Simulation summary

| compound | space group | theory | result |
|---|---|---|---|
| Th2AsI2 | P-3m1 | r2SCAN+rVV10 | imaginary part of the interband dielectric function at 0.5 eV 18; imaginary part of the interband dielectric function at 0.75 eV 6.5; imaginary part of the interband dielectric function at 1 eV 4.7; imaginary part of the interband dielectric function at 1.25 eV 6.9; imaginary part of the interband dielectric function at 1.5 eV 9.4; imaginary part of the interband dielectric function at 2 eV 8.5 |
| LaCo2SiP | I4mm | r²SCAN | imaginary part of the interband dielectric function at 0.5 eV 37; imaginary part of the interband dielectric function at 0.75 eV 30; imaginary part of the interband dielectric function at 1 eV 16; imaginary part of the interband dielectric function at 1.25 eV 12; imaginary part of the interband dielectric function at 1.5 eV 13; imaginary part of the interband dielectric function at 2 eV 14 |
| Al₂LaNi | Cmcm | r²SCAN | imaginary part of the interband dielectric function at 0.5 eV 43; imaginary part of the interband dielectric function at 0.75 eV 29; imaginary part of the interband dielectric function at 1 eV 35; imaginary part of the interband dielectric function at 1.25 eV 30; imaginary part of the interband dielectric function at 1.5 eV 24; imaginary part of the interband dielectric function at 2 eV 19 |
| CdCuPr | P-62m | r²SCAN | imaginary part of the interband dielectric function at 3 eV 9.1; imaginary part of the interband dielectric function at 5 eV 6.5 |
| NiTiZr | Pnma | r²SCAN | imaginary part of the interband dielectric function at 3 eV 20; imaginary part of the interband dielectric function at 5 eV 8.8 |
| BFe₂Ir | Cmcm | r²SCAN | imaginary part of the interband dielectric function at 0.5 eV 74; imaginary part of the interband dielectric function at 0.75 eV 56; imaginary part of the interband dielectric function at 1 eV 43; imaginary part of the interband dielectric function at 1.25 eV 35; imaginary part of the interband dielectric function at 1.5 eV 31; imaginary part of the interband dielectric function at 2 eV 26 |
| ZrV3C | Pnma | r²SCAN | imaginary part of the interband dielectric function at 3 eV 20; imaginary part of the interband dielectric function at 5 eV 11 |
| Ni2PtCu | I4/mmm | r²SCAN | imaginary part of the interband dielectric function at 0.5 eV 92; imaginary part of the interband dielectric function at 0.75 eV 55; imaginary part of the interband dielectric function at 1 eV 63; imaginary part of the interband dielectric function at 1.25 eV 41; imaginary part of the interband dielectric function at 1.5 eV 32; imaginary part of the interband dielectric function at 2 eV 20 |
| In₃Mg₆Pt | Pnnm | r²SCAN | imaginary part of the interband dielectric function at 0.5 eV 145; imaginary part of the interband dielectric function at 0.75 eV 87; imaginary part of the interband dielectric function at 1 eV 69; imaginary part of the interband dielectric function at 1.25 eV 48; imaginary part of the interband dielectric function at 1.5 eV 33; imaginary part of the interband dielectric function at 2 eV 17 |
| Ga₅MgSc₄ | P4/mmm | r²SCAN | imaginary part of the interband dielectric function at 3 eV 16; imaginary part of the interband dielectric function at 5 eV 8.0 |
| BaPt2As2 | P21/m | r²SCAN | imaginary part of the interband dielectric function at 3 eV 9.3; imaginary part of the interband dielectric function at 5 eV 8.0 |
| SbSn₅Te₄ | I4/mmm | r2SCAN+rVV10 | imaginary part of the interband dielectric function at 0.5 eV 40; imaginary part of the interband dielectric function at 0.75 eV 43; imaginary part of the interband dielectric function at 1 eV 45; imaginary part of the interband dielectric function at 1.25 eV 67; imaginary part of the interband dielectric function at 1.5 eV 78; imaginary part of the interband dielectric function at 2 eV 33 |
| Ir₂RhW | Ama2 | r²SCAN | imaginary part of the interband dielectric function at 0.5 eV 57; imaginary part of the interband dielectric function at 0.75 eV 48; imaginary part of the interband dielectric function at 1 eV 36; imaginary part of the interband dielectric function at 1.25 eV 33; imaginary part of the interband dielectric function at 1.5 eV 29; imaginary part of the interband dielectric function at 2 eV 36 |
| Co₂GaTi | P4/mmm | r²SCAN | imaginary part of the interband dielectric function at 3 eV 26; imaginary part of the interband dielectric function at 5 eV 9.6 |
| AuNb₅Ta₂ | I4/mmm | r²SCAN | imaginary part of the interband dielectric function at 0.5 eV 102; imaginary part of the interband dielectric function at 0.75 eV 95; imaginary part of the interband dielectric function at 1 eV 72; imaginary part of the interband dielectric function at 1.25 eV 41; imaginary part of the interband dielectric function at 1.5 eV 29; imaginary part of the interband dielectric function at 2 eV 27 |
| Al₃GdPd₂ | P6/mmm | r²SCAN | imaginary part of the interband dielectric function at 0.5 eV 78; imaginary part of the interband dielectric function at 0.75 eV 26; imaginary part of the interband dielectric function at 1 eV 13; imaginary part of the interband dielectric function at 1.25 eV 11; imaginary part of the interband dielectric function at 1.5 eV 11; imaginary part of the interband dielectric function at 2 eV 12 |
| InPtY₂ | P4/mmm | r²SCAN | imaginary part of the interband dielectric function at 0.5 eV 25; imaginary part of the interband dielectric function at 0.75 eV 33; imaginary part of the interband dielectric function at 1 eV 29; imaginary part of the interband dielectric function at 1.25 eV 22; imaginary part of the interband dielectric function at 1.5 eV 16; imaginary part of the interband dielectric function at 2 eV 16 |
| Mg8AuZn2 | C2/m | r²SCAN | imaginary part of the interband dielectric function at 3 eV 5.8; imaginary part of the interband dielectric function at 5 eV 1.3 |
| La5TaN6 | C2/m | r²SCAN | imaginary part of the interband dielectric function at 3 eV 4.7; imaginary part of the interband dielectric function at 5 eV 9.1 |
| Hf3Re2Zn | P4/mmm | r²SCAN | imaginary part of the interband dielectric function at 3 eV 25; imaginary part of the interband dielectric function at 5 eV 14 |
| GaPd₈Sn₂ | Immm | r²SCAN | imaginary part of the interband dielectric function at 0.5 eV 58; imaginary part of the interband dielectric function at 0.75 eV 38; imaginary part of the interband dielectric function at 1 eV 37; imaginary part of the interband dielectric function at 1.25 eV 35; imaginary part of the interband dielectric function at 1.5 eV 27; imaginary part of the interband dielectric function at 2 eV 18 |
| La3Pt8Ga | R3m | r²SCAN | imaginary part of the interband dielectric function at 0.5 eV 70; imaginary part of the interband dielectric function at 0.75 eV 38; imaginary part of the interband dielectric function at 1 eV 25; imaginary part of the interband dielectric function at 1.25 eV 22; imaginary part of the interband dielectric function at 1.5 eV 22; imaginary part of the interband dielectric function at 2 eV 23 |
| AlHf₃PdPt₂Zn₂ | Amm2 | r²SCAN | imaginary part of the interband dielectric function at 3 eV 13; imaginary part of the interband dielectric function at 5 eV 10 |
| AgBa₂GaZn₆ | C2/m | r²SCAN | imaginary part of the interband dielectric function at 3 eV 10; imaginary part of the interband dielectric function at 5 eV 4.2 |